First-principles data

Crystal & Space group & Case & Functional & Remark & Result \\
\hline
Al3RhMg3Si2 & P-62m & - & DFT-PBEsol & - & formation energy from the elements -0.35 eV/atom \\
AlAuScLi & F-43m & (110) slab, 4.5 Å thick & hybrid DFT (HSE06) & - & conduction band minimum below the vacuum level 3.01 eV \\
CaAu3Zn3 & - & (0001) film, about 10 Å thick (on the ordered crystal's own axes) & DFT (r2SCAN) & - & WF 3.36 eV \\
VTaCu6Te8 & P-4m2 & neutral copper vacancy (Vac(Cu)) (site 1 of 3), calculated in a cell of 32 atoms & r²SCAN+D3(BJ)-ATM & - & computed widest band gap in the vicinity of the Fermi level 0.825 eV; computed electronic gap between occupied and empty levels 0.000 eV \\
PtSn4Se10 & P-3m1 & neutral tin vacancy (V(Sn)) (site 2 of 2), relative to the pure elements, supercell of 45 atoms & hybrid DFT (HSE06) & doubtful: it includes the strain energy of another functional's geometry & ΔEf 5.14 eV \\
AuCuSi2 & P2/m & neutral Si-on-Au antisite, 32-atom cell, from the pure elements & vdW-DF2 & doubtful: it includes the strain energy of another functional's geometry & ΔEf 1.12 eV \\
HgGeSe & P3m1 & mercury-site cadmium (Cd(Hg)), 1 out of 9 & DFT (r2SCAN) & - & mean density of states in a window of roughly ±0.4 eV centred on EF 0.079 states/eV per atom \\
AlRuLa2O6 & R-3 & (11-20) slab, 5.5 Å thick & DFT (r2SCAN) & - & nearest-neighbor distance averaged over all atoms 1.938 Å; slab thickness d between the centres of the outermost atoms 4.869 Å; minimum atomic pair distance r_min 1.742 Å \\
Bi4Pd3CaBa2 & P-4m2 & - & DFT (r2SCAN) & - & lattice constant a 4.865 Å; cell length c 12.14 Å \\
Na3InSb2 & P21/c & - & DFT (LDA) & - & computed widest band gap in the vicinity of the Fermi level 0.250 eV; computed electronic gap between occupied and empty levels 0.250 eV \\
gamma-Ta2Ba4O9 & P63/m & tantalum-site iridium (Ir(Ta)), 1 out of 4 & r²SCAN0 & - & computed electronic gap between occupied and empty levels 2.445 eV; net μ_spin per cell 2 μB; highest spin moment of any atom 1.245 μB \\
Zn3Ga2Ge3N8 & P-4 & As substituting for N (next to 1 Ga, 2 Ge and 1 Zn), 1 in 16 & DFT (r2SCAN) & - & substitution energy 2.94 eV \\
ScAuAg & I4mm & (110) surface, 12.4 Å film & DFT-PBEsol & - & WF 4.22 eV \\
GaZn2NiIr2Zr3 & Cm & neutral nickel-on-zinc antisite defect (Ni(Zn)), calculated in a cell of 27 atoms & vdW-DF-C09 & - & mean density of states in a window of roughly ±0.4 eV centred on EF 0.687 states/eV per atom \\
Pd2RhY3Mg3 & P-62m & (10-10) slab, 12.6 Å thick & PBEsol+DMFT & - & largest long-lived d-shell local moment in the paramagnetic state 0.013 μB; largest equal-time local magnetic moment of any d shell 1.009 μB; quasiparticle mass renormalization 1.006 \\
ordered Cs0.5Rb0.5YSe2 & P-6m2 & (11-20) slab, 8.4 Å thick & DFT (r2SCAN) & - & ionization potential 4.54 eV \\
Pd5Ag & P4/mmm & neutral Pd vacancy (site 2 of 3), 54-atom cell & DFT (r2SCAN) & - & mean density of states in a window of roughly ±0.4 eV centred on EF 1.379 states/eV per atom \\
SnMnAg2S4 & I-4 & - & PBEsol+DMFT & - & largest long-lived d-shell local moment in the paramagnetic state 4.753 μB; largest equal-time local magnetic moment of any d shell 4.780 μB \\
TlRbS & C2/m & - & HISS & - & computed min. direct gap 2.495 eV \\
ordered RbNa0.5Li0.5Te & P-4m2 & tellurium-site antimony (Sb(Te)), 1 out of 8 & DFT (r2SCAN) & - & net μ_spin per cell 0.998 μB; highest spin moment of any atom 0.293 μB \\
Sc5Ru4Au & P4/mmm & (110) surface, 9.1 Å film & hybrid DFT (HSE06) & doubtful: it includes the strain energy of another functional's geometry & surface energy 1.97 J/m2 \\
AlMn4Ge & Pmc21 & neutral germanium-on-manganese antisite defect (Ge(Mn)) (next to 3 Al, 2 Ge and 7 Mn), calculated in a cell of 24 atoms & DFT (r2SCAN) & - & mean density of states in a window of roughly ±0.4 eV centred on EF 0.631 states/eV per atom; spin polarisation of the electronic states near the Fermi level -27.37 %; net μ_spin per cell 47.25 μB; highest spin moment of any atom 3.566 μB \\
Zn2AuMn & I-4m2 & (100) slab, 6.0 Å thick & DFT (r2SCAN) & - & mean density of states in a window of roughly ±0.2 eV centred on EF 0.472 states/eV per atom; highest spin moment of any atom 4.397 μB \\
Zn2Ag3La & P63/mmc & (10-10) slab, 7.9 Å thick & vdW-DF-C09 & doubtful: it includes the strain energy of another functional's geometry & surface energy 1.54 J/m2 \\
Co3Ir3W2 & P-6m2 & - & OFR2 & - & mean density of states in a window of roughly ±0.4 eV centred on EF 0.650 states/eV per atom; spin polarisation of the electronic states near the Fermi level 5.86 %; highest spin moment of any atom 0.765 μB \\
Mo2VS4 & P-1 & vanadium-site tantalum (Ta(V)), 1 out of 4 & DFT (r2SCAN) & - & spin polarisation of the electronic states near the Fermi level -8.78 %; net μ_spin per cell 0.758 μB; highest spin moment of any atom 2.100 μB \\
TaZr2Hf3N6 & P3m1 & nitrogen-site sulfur (S(N)) (site 5 of 6), 1 out of 24 & DFT-PBEsol & - & mean density of states in a window of roughly ±0.4 eV centred on EF 0.283 states/eV per atom \\
AlNiGe & F-43m & (110) slab, 9.9 Å thick & r²SCAN+rVV10 & doubtful & mean density of states in a window of roughly ±0.2 eV centred on EF 0.319 states/eV per atom \\
double perovskite IrZnLa2O6 & - & - & HSE12s & - & computed E_gap 1.82 eV \\
Y2HfIr3 & P4/mmm & Pt substituting for Ir (12-fold site), 1 in 27 & OFR2 & doubtful: it includes the strain energy of another functional's geometry & substitution energy -0.60 eV \\
Ni6LaGe4 & P-6m2 & neutral germanium vacancy (V(Ge)) (10-fold site), relative to the pure elements, supercell of 33 atoms & DFT-PBEsol & - & ΔEf 2.37 eV \\
Cu7Ag & P4/mmm & - & DFT-PBEsol & - & formation energy from the elements 0.05 eV/atom \\